Computed values

BaSr2Ca3As6 (R32, rhombohedral) by BEEF-vdW -> bulk modulus 38 GPa
ScAgAl (Amm2) by PBEsol (remark: doubtful: it relaxed to a cell whose proportions differ from the given one's by over 8%) -> bulk modulus 92 GPa
Mn3HgTe4 (R3m, rhombohedral) by MACE-MPA-0 (machine-learned potential) (remark: not the ground state) -> bulk modulus 41 GPa
CrAg5 (Cmmm) by PBEsol (remark: doubtful: it relaxed to a cell whose proportions differ from the given one's by over 8%) -> bulk modulus 116 GPa